First-principles data

When Rb₂AuH₅ in I4mm ((001)-plane biaxial strain: +1.2%) is calculated with DFT-HSE06 (remark: without LO-TO splitting), the maximum zone-center phonon frequency (no LO-TO splitting) is 2090 cm^-1.
We ran SevenNet-l3i5 (machine-learned potential) on Nb₄B₂SnAs in P-6m2 (remark: without LO-TO splitting) and found that its maximum zone-center phonon frequency (no LO-TO splitting) is 505 cm^-1.
When ordered Ba₀.₅Sr₀.₅CaSi in Pmn2₁ is calculated with DFT-PBEsol (remark: without LO-TO splitting), the maximum zone-center phonon frequency (no LO-TO splitting) is 234 cm^-1.
We ran PET-OMat-S (machine-learned potential) on VPd₅Zn in P4/mmm (remark: without LO-TO splitting) and found that its maximum zone-center phonon frequency (no LO-TO splitting) is 235 cm^-1.
We ran DFT-r2SCAN on YZr₂N₃ in I4/mmm ((001)-plane biaxial strain: -1%) (remark: without LO-TO splitting) and found that its maximum zone-center phonon frequency (no LO-TO splitting) is 501 cm^-1.
We ran DFT-r2SCAN on Mo₄W₅ in P-3m1 (applied [1-100]–[0001] shear of +4.5%) (remark: without LO-TO splitting) and found that its maximum zone-center phonon frequency (no LO-TO splitting) is 266 cm^-1.
We ran DFT-PBEsol on CsBi2F7 in Cmmm (+1.5% uniaxial strain along [001]) (remark: without LO-TO splitting) and found that its maximum zone-center phonon frequency (no LO-TO splitting) is 447 cm^-1.
When ordered GaP₀.₈As₀.₂ in R3m (constrained to the Ga₅P₄Sb lattice) is calculated with SevenNet-0 (machine-learned potential) (remark: without LO-TO splitting), the maximum zone-center phonon frequency (no LO-TO splitting) is 323 cm^-1.
We ran MACE-MPA-0 (machine-learned potential) on ZrTiAs in I4/mmm (remark: without LO-TO splitting) and found that its maximum zone-center phonon frequency (no LO-TO splitting) is 293 cm^-1.
When AgCuAl2Se4 in I-4 (at 4 GPa) is calculated with PET-OMAD-S+D3(BJ) (machine-learned potential) (remark: without LO-TO splitting), the maximum zone-center phonon frequency (no LO-TO splitting) is 399 cm^-1.
We ran PET-OMat-S (machine-learned potential) on Ta₅Nb in Cmmm (remark: without LO-TO splitting) and found that its maximum zone-center phonon frequency (no LO-TO splitting) is 180 cm^-1.
When NaGeP in R3m is calculated with vdW-DF (remark: without LO-TO splitting), the maximum zone-center phonon frequency (no LO-TO splitting) is 342 cm^-1.
We ran DFT-PBEsol on Rh7In in Fm-3m (remark: without LO-TO splitting) and found that its maximum zone-center phonon frequency (no LO-TO splitting) is 261 cm^-1.
When W2SnS3Se3 in Cm (-0.8% biaxial strain in the (001) plane) is calculated with PET-OMat-S+D3(BJ) (machine-learned potential) (remark: without LO-TO splitting), the maximum zone-center phonon frequency (no LO-TO splitting) is 355 cm^-1.
We ran rev-vdW-DF2 on Y2B in R-3m (on the lattice of Y2C) (remark: without LO-TO splitting) and found that its maximum zone-center phonon frequency (no LO-TO splitting) is 440 cm^-1.
When YScZn₄ in C2/m is calculated with DFT-PBEsol (remark: without LO-TO splitting), the maximum zone-center phonon frequency (no LO-TO splitting) is 224 cm^-1.